First-principles data

Compound & Symmetry & Case & Method & Remark & Result \\
\hline
Ca3AuIn3Ge2 (calcium gold indium germanide) & #157 & neutral gold antisite on the indium site, 27-atom host supercell, chemical potentials taken from the elemental phases & r2SCAN+rVV10 & doubtful: it includes the strain energy of another functional's geometry & defect formation enthalpy ΔHf -0.04 eV \\
TiSTe & #10 & - & rVV10 & - & electronic DOS in a window of about ±0.2 eV centered on the Fermi energy 0.364 states/eV per atom; Voigt–Reuss–Hill shear modulus 19.90 GPa; VRH-averaged elastic modulus E 50.40 GPa; polycrystalline Poisson's ratio ν (Hill average) 0.266 \\
Pd2AgZn & Fm-3m & neutral Zn vacancy, 32-atom cell, from the pure elements & PBEsol & - & defect formation enthalpy ΔHf 2.65 eV \\
1T-VS2 & #164 & tellurium dopant on a vanadium site, doped with 11.1% tellurium & HSE06+D3(BJ) & - & total spin moment per cell 4 μ_B; maximum local spin moment 1.634 μ_B \\
WHfTiS6 & P312 & - & PBEsol & - & V/N 18.9 Å³ per atom \\
YSc2InN & P4/mmm & neutral H interstitial, 30-atom cell & vdW-DF3-opt2 & - & electronic DOS in a window of about ±0.4 eV centered on the Fermi energy 0.466 states/eV per atom \\
Ti-Pt-Pd compound TiPt9Pd2 & #123 & indium dopant on a palladium site, 1 out of 4 & r2SCAN & - & a 3.934 angstrom; unit cell dimension c 11.86 angstrom; average distance from the dopant site to its 12 nearest neighbors 2.820 angstrom; relative change in mean atomic volume 1.168 % \\
ordered PbS0.125Te0.875 & #2 & tin dopant on a lead site (site 2 of 4), 1 out of 16 & PET-OMat-S (machine-learned potential) & - & ΔE_sub 0.21 eV \\
Mg-Sc-Zn compound Mg2ScZn & #139 & (100) face, 9.0 Å thick & LDA & - & calculated VBM–CBM gap 0.00 eV \\
Cd6S4SeTe & #1 & manganese dopant on a cadmium site (next to 2 S, 1 Se and 1 Te), 1 out of 12 & PBEsol+SOC & - & total spin moment per cell 5 μ_B; maximum local spin moment 4.227 μ_B; highest atom-resolved orbital moment mL in absolute value 0.014 μ_B \\
Sr2BeP2 (strontium beryllium phosphide) & #36 & - & HSEsol+SOC & doubtful & calculated min. direct gap 1.232 eV \\
Zn6Se4TeS & #21 & - & PET-MAD-S 1.6 (machine-learned potential) & - & B0 60 GPa \\